DFT results

Q: What does TASK on r2SCAN geometries give for CdTe (space group F-43m) doped with 4.5×10²⁰ cm⁻³ P occupying 3.12% of the Te sublattice (periodically repeated neutral impurity, at the pure host's r2SCAN+rVV10 lattice constants, SOC not included) (remark: not checked against measurements)?
A: The hole–dopant scattering potential (rms matrix element × cell volume) for states 0.48 Å⁻¹ apart and 0.18 eV from the band edge is 53 eV Å³.

Task: estimate the LAK on r2SCAN geometries result for Si:Be (Fd-3m, [Be] = 7.7×10²⁰ cm⁻³, 1.56% of Si sites) (without spin-orbit coupling, periodic arrangement of neutral dopant atoms, undoped bulk r2SCAN cell dimensions) (remark: not checked against measurements).
Answer: hole–dopant scattering potential (rms matrix element × cell volume) for states 0.58 Å⁻¹ apart and 0.29 eV from the band edge 110 eV Å³

Task: estimate the r2SCAN result for GaSb (space group F-43m) doped with 5.5×10²⁰ cm⁻³ Be occupying 3.12% of the Ga sublattice (periodically repeated neutral impurity, at the pure host's r2SCAN+rVV10 lattice constants, SOC not included) (remark: not checked against measurements).
Answer: hole–dopant scattering potential (rms matrix element × cell volume) for states 0.52 Å⁻¹ apart and 0.30 eV from the band edge 24 eV Å³

Q: What does TASK on r2SCAN geometries give for InSb (space group F-43m) doped with 9.0×10²⁰ cm⁻³ Cd occupying 6.25% of the In sublattice (periodically repeated neutral impurity, at the pure host's r2SCAN+rVV10 lattice constants, SOC not included) (remark: not checked against measurements)?
A: The hole–dopant scattering potential (rms matrix element × cell volume) for states 0.68 Å⁻¹ apart and 0.27 eV from the band edge is 79 eV Å³.